Formula  Space group  Case  Functional  Remark  Result
single gas-phase pair of neutral Hf and Pb atoms  -  lowest electronic state found, relative to the separated-atom limit  scalar-relativistic ωB97M-V  not checked against measurements; lacks spin-orbit coupling, which matters here  interaction energy (2 Å apart) 3.812 eV; interaction energy (2.2 Å apart) 0.365 eV; interaction energy (2.4 Å apart) -0.964 eV
a-SiO$_{2}$ (4.1 OH/nm²)  -  surface O atom (bonded to 2 Si, and to Hf of the adsorbate; 0.7 Å below the adsorbate-free surface's top heavy atom) beside intact adsorbed Hf(NEtMe)4, areal coverage of 0.69 per square nanometer  r2SCAN on r2SCAN+rVV10 geometries  one small patch, and a learned potential made the glass; the surface is metastable, as it has a lower form; at best metastable, as a reacted form is lower  Bader charge of O (ground state) -1.59 e; Bader charge of O (with the core hole, counting its charge) -0.93 e
CHC* → CH* + C* on N-precovered Ru(0001) (3.9 N/nm²)  -  A = 1.02 nm²  RPBE//rev-vdW-DF2  not checked against measurements; the layer rearranges into a higher form than its reference, and a lower one may exist; the search may have missed a lower arrangement of the layer  reaction energy (each species adsorbed separately) 0.32 eV
amorphous oxide with a metal composition of In:Ga:Zn = 5:1:6  -  O atom (bonded to 4 In; 2.32 Å from the defect) at interstitial H (charge +1; as a hydroxyl; nearest metals Zn at 2.3 Å, Zn at 2.5 Å, In at 2.5 Å, In at 2.7 Å and In at 2.9 Å)  DFT-r2SCAN  such values missed their lab check; a learned potential made the glass  quadrupole coupling C_Q of ¹⁷O 1.79 MHz; field-gradient asymmetry η 0.88
beta-Si3N4  P63/m  N on Si's site, charge -2, C1 symmetry  RPBE at r2SCAN's lattice  the defect has a further local mode, which wasn't calculated  mean distance from N to 2 N neighbours (for the defect's N) 1.446 Å
iridium (Ir)  Fm$\bar{3}$m  kink site along the close-packed B step edge, with a triangular microfacet, on the (111) face, modeled as a stepped and kinked (9 11 5) surface, not reconstructed, inter-kink distance = 6.8 Å, terrace width = 7.8 Å  r2SCAN+rVV10 on rescaled PBEsol geometries  this method missed its lab check; not converged with the slab's thickness or the k-mesh  kink formation energy 351 meV; mean distance between thermal kinks (estimated at 25 °C for independent kinks) 110000 nm; mean distance between thermal kinks (estimated at 200 °C for independent kinks) 740 nm; mean distance between thermal kinks (estimated at 400 °C for independent kinks) 57 nm
Si(100)-(2×1), with one NH2 and one H on each dimer, and every NH2 on the same side of the row  -  band of the scissor of NH2 bonded to Hf and Si (one mode per cell) at the reacting site after the step N-H* + HfCl4 → N-HfCl3* + HCl, 1.2 nm² cell  rev-vdW-DF2  not checked against measurements; the product may have lower forms  infrared intensity (per cell, field normal to the surface) 1.0 km/mol
rutile TiO$_{2}$ codoped with 1 Al_Ti and 1 Ta_Ti per 8 f.u.  -  most energetically favorable configuration examined, (101) film epitaxially constrained to the RuO$_{2}$ lattice, symmetry P1, ideal rutile parent-cell axes  PBEsol on r2SCAN+rVV10 geometries  this method missed its lab check; for one orientation of the dopants  optical permittivity along a 6.71; optical permittivity along b 6.51; optical permittivity along c 7.51
Rh5 Y1  P6/mmm  r2SCAN lattice parameters and atomic positions  LAK + Boltzmann transport with a constant mean free path  the same calculation in r2SCAN missed its lab check  ordinary weak-field Hall coefficient at 295 K (negative if electron-like) (field along a) 0.588 ×10⁻¹⁰ m³/C; ordinary weak-field Hall coefficient at 295 K (negative if electron-like) (field along c) 1.40 ×10⁻¹⁰ m³/C; ordinary weak-field Hall coefficient at 295 K (negative if electron-like) (averaged over directions) 0.859 ×10⁻¹⁰ m³/C
a-Al$_{2}$O$_{3}$ (7.2 OH/nm²)  -  reaction O-H* + Mo(MeCp)(CO)2(NO) → O-Mo(CO)2(NO)* + MeCpH (Mo(MeCp)(CO)2(NO) = dicarbonyl(methylcyclopentadienyl)(nitrosyl)molybdenum) at a full inhibitor layer of aniline (bound by aniline + OH* → C6H6N* + H2O; 4.5 per nm²), supercell area of 1.11 nm²  optB88-vdW//r2SCAN+rVV10  not checked against measurements; from a constrained structure, not a true saddle; one patch of a glass that a learned potential made; the slab has a lower form  transition-state energy (relative to the separated reactants) 6.98 eV; activation barrier (from the adsorbed state) 7.74 eV; shift of the transition-state energy by the inhibitor (inhibited less uninhibited surface, each at its best site) 6.99 eV
molybdenum phosphide (MoP)  P$\bar{6}$m2  free-standing (0001) slab, 0.8 nm thick,, 5 atomic planes, Mo termination on each side, ordered N adsorption on the top surface at 5.5 atoms nm⁻², [1$\bar{1}$00] transport at 300 K  DFT-r2SCAN  not checked against measurements  ballistic conductance per width 4.13 G₀/nm; ballistic conductance per cross-sectional area 0.403 ×10¹⁵ S/m²; ratio to the bulk's ballistic conductance per area 0.679; ratio to the bulk's conductivity (at the same constant relaxation time) 0.248
unsupported 2-cation-layer HfO$_{2}$ (110) slab cleaved from the tetragonal P42/nmc phase  -  orientation given for a 3.6 × 3.6 × 5.2 Å bulk cell, top and bottom each with 2 × (O exchanged for 2 F) per 26 Å²  PBEsol on r2SCAN+rVV10 geometries  not checked against measurements; the film left that phase as it relaxed, and what it became depends on the search; the bare film was held to its symmetry  energy change from the bare film (per O replaced by 2 F, taking up HF and giving off H2O, negative if favorable) -3.399 eV
low-density non-crystalline InGaZnO$_{4}$ (mass density 5.53 g/cm³)  -  In atom (neighbours O at 2.02, 2.07, 2.12, 2.13 and 2.64 Å; nearest metal Zn at 3.03 Å; 2.85 Å from the defect) at interstitial H (charge +1; as a hydroxyl; nearest metals Ga at 2.3 Å, Ga at 2.3 Å, Zn at 2.5 Å, In at 2.9 Å and In at 3.0 Å)  DFT-r2SCAN  not checked against measurements; a learned potential made the glass; includes a lasting rearrangement of the glass; without the cell's charged background, about 0.2 eV higher per unit of positive charge; with the core hole its sign may differ  initial-state In 1s binding-energy shift (relative to its element's mean in the defect-free film) 0.07 eV; initial-state In 1s binding-energy shift (relative to the same atom without the defect) 0.34 eV
reaction intermediate of Al(C$_{2}$H$_{5}$)$_{3}$ + AlH$_{3}$ → AlH(C$_{2}$H$_{5}$)$_{2}$ + AlH$_{2}$(C$_{2}$H$_{5}$) (ligand exchange, gas phase)  -  singlet state, old and new bonds both present  ωB97X-D3(BJ)  -  Al-C distance (bond that the reaction breaks) 2.17 Å; Al-C Mayer bond order (bond that the reaction breaks) 0.54; Al-H distance (bond that the reaction breaks) 1.71 Å; Al-H Mayer bond order (bond that the reaction breaks) 0.49; Al-H distance (bond that the reaction forms) 1.74 Å; Al-H Mayer bond order (bond that the reaction forms) 0.44
OSG (SiCOH) with a Si-CH$_{2}$-Si to Si-O-Si ratio of 1:3 (Si$_{32}$C$_{16}$O$_{48}$H$_{32}$ cell)  -  reaction Si-O + H2O → Si-OH + H-O of one molecule with one Si-O bond, for one representative 1.64 Å Si–O bond, attacked Si coordinated by 2 O and 2 C, leaving O by 2 Si, Si–O–Si angle 131°  transition-state theory on r2SCAN+rVV10  not checked against measurements; the glass is a bond-switching model; may be several orders of magnitude too high; the highest of 2 saddles; rough, as the saddle's unstable mode wasn't resolved; no tunnelling or back reaction  log10 of the rate constant in s⁻¹ (once the molecule is beside the bond, 25 °C) -20.5; log10 of the rate per bond in s⁻¹ (in equilibrium with the gas at 1 bar, 25 °C) -20.5
Sr-doped polar orthorhombic HfO$_{2}$ (Pca2₁) with Sr on 6.25% of cation sites, compensating vacancies on 3.12% of O sites, and the dopants filling adjacent cation planes normal to b in turn  -  σ = 0, Hf$_{30}$Sr$_{2}$O$_{62}$ cell, uniform +P → tetragonal → −P switching  DFT (LDA)  the same calculation in r2SCAN+rVV10 missed its lab check; the tetragonal structure is no minimum here, so the path may pass by others; real films switch at far lower fields  intrinsic coercive field from the path's steepest slope (forward) 17.2 MV/cm; intrinsic coercive field from the path's steepest slope (backward) 12.0 MV/cm